Computed values

formula	symmetry	experimental value	functional	result
NiCoO3	#166	-	DFT (r2SCAN)	crystallographic density D_x 5.77 g/cc; energy relative to competing phases 188 meV atom⁻¹; cohesive energy of the solid 4.59 eV atom⁻¹
Li2CuSn	#216	-	DFT (r2SCAN)	crystallographic density D_x 5.32 g/cc; energy relative to competing phases -11 meV atom⁻¹; cohesive energy of the solid 2.91 eV atom⁻¹; D(E_F) 0.25 per eV per atom
Na3Si5B3O16	#4	-	DFT (r2SCAN)	crystallographic density D_x 2.70 g/cc; energy relative to competing phases 23 meV atom⁻¹; cohesive energy of the solid 6.12 eV atom⁻¹
HfMnP	#62	-	DFT (r2SCAN)	crystallographic density D_x 10.23 g/cc; energy relative to competing phases -86 meV atom⁻¹; cohesive energy of the solid 5.37 eV atom⁻¹; D(E_F) 0.21 per eV per atom
Ir2Zn2In	P-3m1	-	DFT (r2SCAN)	crystallographic density D_x 12.23 g/cc; cohesive energy of the solid 3.97 eV atom⁻¹; D(E_F) 0.34 per eV per atom
CuGeTeCl	#156	-	DFT (r2SCAN)	crystallographic density D_x 4.92 g/cc; cohesive energy of the solid 3.13 eV atom⁻¹
Gd2BeO4	#33	-	DFT (r2SCAN)	crystallographic density D_x 8.09 g/cc; energy relative to competing phases 82 meV atom⁻¹; cohesive energy of the solid 6.74 eV atom⁻¹
Tl2PrAg3Te4	Pnma	-	r2SCAN+rVV10	crystallographic density D_x 7.84 g/cc; energy relative to competing phases 10 meV atom⁻¹
plutonium trihydride	#139	PuH3 (phase not stated): density = 9.61 g/cm³ (298 K)	DFT (r2SCAN)	crystallographic density D_x 11.05 g/cc; energy relative to competing phases 45 meV atom⁻¹; cohesive energy of the solid 3.11 eV atom⁻¹; D(E_F) 0.09 per eV per atom
nickel tellurite	#62	-	r2SCAN+U	crystallographic density D_x 6.63 g/cc
CsMnCl3	R-3m	density = 3.49 g/cm³ (CsMnCl3 I (rhombohedral, 9-layer), X-ray density)	r2SCAN+rVV10	crystallographic density D_x 3.62 g/cc; energy relative to competing phases -28 meV atom⁻¹; cohesive energy of the solid 3.67 eV atom⁻¹
MnPd2F6	#136	-	r2SCAN+U	crystallographic density D_x 5.13 g/cc
SrV2F6	#162	-	DFT (r2SCAN)	crystallographic density D_x 3.81 g/cc; energy relative to competing phases 25 meV atom⁻¹; cohesive energy of the solid 5.24 eV atom⁻¹
RbNb3O2N4	#71	-	r2SCAN+rVV10	crystallographic density D_x 4.95 g/cc; energy relative to competing phases 37 meV atom⁻¹; cohesive energy of the solid 6.23 eV atom⁻¹
ZrPdGe	#62	-	DFT (r2SCAN)	crystallographic density D_x 8.73 g/cc; energy relative to competing phases -150 meV atom⁻¹; cohesive energy of the solid 5.51 eV atom⁻¹; D(E_F) 0.06 per eV per atom
rhenium pentachloride	#15	ReCl5 (P21/c): density = 3.98 g/cm³	r2SCAN+rVV10	crystallographic density D_x 4.21 g/cc; cohesive energy of the solid 3.26 eV atom⁻¹
CsCu2I3	Cmcm	density = 5.01 g/cm³ (single crystal)	DFT (PBE)	crystallographic density D_x 4.58 g/cc; energy relative to competing phases 2 meV atom⁻¹; cohesive energy of the solid 2.58 eV atom⁻¹
cesium tin bromide	#204	-	r2SCAN+rVV10	crystallographic density D_x 4.26 g/cc; energy relative to competing phases 3 meV atom⁻¹; cohesive energy of the solid 3.09 eV atom⁻¹
LiMnF3	#161	-	r2SCAN+U	crystallographic density D_x 3.60 g/cc
LaIrSe3	#62	-	DFT (r2SCAN)	crystallographic density D_x 8.37 g/cc; cohesive energy of the solid 4.94 eV atom⁻¹
antiperovskite Na3OCl	-	-	DFT (r2SCAN)	crystallographic density D_x 2.24 g/cc; energy relative to competing phases 7 meV atom⁻¹; cohesive energy of the solid 3.12 eV atom⁻¹
LiGaI3	P63/mcm	-	r2SCAN+rVV10	crystallographic density D_x 4.34 g/cc; energy relative to competing phases 41 meV atom⁻¹; cohesive energy of the solid 2.64 eV atom⁻¹
CsCoF4	P4/mbm	-	r2SCAN+U	crystallographic density D_x 4.58 g/cc; energy relative to competing phases -34 meV atom⁻¹
MgCuAs	#189	-	DFT (r2SCAN)	crystallographic density D_x 5.60 g/cc; energy relative to competing phases 30 meV atom⁻¹; cohesive energy of the solid 3.24 eV atom⁻¹; D(E_F) 0.02 per eV per atom